Calculated properties

We ran r2SCAN+rVV10 on C5H9CuNO5 [P-1] and found that its Cu quadrupolar coupling constant C_Q (absolute value) is 90.7 MHz and its frequency of the uppermost Cu NQR line is 45.4 MHz.
We ran r2SCAN+rVV10 on cubic AlV₂Te₄ [Fd3̄m, no. 227] and found that its shear modulus G is 25.5 GPa, its Young's modulus is 67.4 GPa, its negative ratio of transverse to axial strain is 0.32, its volumetric mass density is 5.62 g cm⁻³, its inverse volume compressibility is 62.5 GPa and its universal elastic anisotropy index is 0.09.
We ran r2SCAN on orthorhombic ScRuPdZn [Pmmm, no. 47] and found that its C11 is 224 GPa, its C12 is 114 GPa, its C13 is 133 GPa, its C22 is 248 GPa, its C23 is 110 GPa and its C33 is 233 GPa.
We ran r2SCAN on tetragonal Pd₃Au [I4/mmm, no. 139] and found that its density of states at the Fermi energy is 1.16 per eV per atom.
When monoclinic Ba₃WO₆ (tribarium tungstate) [P2₁/c, no. 14] is calculated with r2SCAN, the bulk modulus B_0 is 104 GPa.
When orthorhombic Rh₄ZnB₃ [Pmmm, no. 47] is calculated with r2SCAN, the perceptual lightness L* is 73, the color coordinate a* is 1, the CIELAB b* is 4 and the metric chroma C*_ab is 4.
When rhombohedral SrC₂O₂N₂ (strontium cyanate) [R3c, no. 161] is calculated with r2SCAN shifted to the HSE06 gap, the refractive index perpendicular to the c axis at 589 nm is 1.93 and the refractive index n_c at 589 nm is 1.57.
When Y2VB6 [P6/mmm] is calculated with r2SCAN, the average Bader charge of Y is 1.62 e, the average Bader charge of V is 1.19 e and the average Bader charge of B is -0.74 e.
When hexagonal ReIr [P6̄m2, no. 187] is calculated with r2SCAN, the theoretical band-gap energy is 0.00 eV.
We ran r2SCAN+rVV10 on orthorhombic BaSm₂S₄ [Pnma, no. 62] and found that its C44 is 40.6 GPa, its C55 is 24.8 GPa and its C66 is 34.2 GPa.
When VNi4Al [C2/m] is calculated with r2SCAN, the distance between the nearest nickel and aluminum atoms is 2.45 Å, the nearest-neighbour Ni–Ni distance is 2.47 Å and the distance between the nearest vanadium and nickel atoms is 2.47 Å.
When trigonal NiNpCl₆ [P3̄1m, no. 162] is calculated with r2SCAN+U+rVV10, the effective hole mass parallel to the ab plane is 16 m₀ and the effective mass of holes in the c direction is 6.3 m₀.